Computed values

Zn₂SeTe in P3m1, trigonal was studied in WC, where its effective mass of electrons equals 0.08 m_0.